First-principles data

Q: What does r²SCAN+rVV10 give for MgS2O7 (P-1)?
A: The total (electronic + ionic) dielectric constant is 4.4.

Task: estimate the r²SCAN+rVV10 result for TaNCl2 (Imm2).
Answer: total (electronic + ionic) dielectric constant 37.2

Task: estimate the r²SCAN result for RbNa2BN2 (I4/mmm).
Answer: total (electronic + ionic) dielectric constant 8.9

Task: estimate the r²SCAN+rVV10 result for CsBr3 (Pnma).
Answer: total (electronic + ionic) dielectric constant 6.4

Q: What does r²SCAN+rVV10 give for Ag2SeI6 (C2/m)?
A: The total (electronic + ionic) dielectric constant is 33.1.

Task: estimate the r²SCAN+rVV10 result for RbSnBr3 (R3c).
Answer: total (electronic + ionic) dielectric constant 18.1

Task: estimate the r²SCAN+rVV10 result for Sn3O4 (C2/m).
Answer: total (electronic + ionic) dielectric constant 11.6

Task: estimate the r²SCAN result for SbAsO4 (Pnma).
Answer: total (electronic + ionic) dielectric constant 17.2

Task: estimate the r²SCAN result for Li3Y2Co9O18 (C2/m).
Answer: total (electronic + ionic) dielectric constant 11.9

Task: estimate the r²SCAN+rVV10 result for LaBiO2Te (C2/m).
Answer: total (electronic + ionic) dielectric constant 55.4

Q: What does r²SCAN+rVV10 give for tetragonal BiOCl?
A: The total (electronic + ionic) dielectric constant is 41.1.

Measurements on NaNbO3 (Pbcm) find a static permittivity of 600 (single crystal).
Task: estimate the r²SCAN result for ilmenite-type NaNbO3.
Answer: total (electronic + ionic) dielectric constant 14.1

Task: estimate the r²SCAN+D4 result for Pt3P2S8 (P-3m1).
Answer: total (electronic + ionic) dielectric constant 6.6

Task: estimate the r²SCAN result for Bi2SnS4 (R-3m).
Answer: total (electronic + ionic) dielectric constant 144.3

Task: estimate the r²SCAN result for NaTlSe (F-43m).
Answer: total (electronic + ionic) dielectric constant 83.1

Task: estimate the r²SCAN result for Na11Te4F3 (I-4m2).
Answer: total (electronic + ionic) dielectric constant 9.4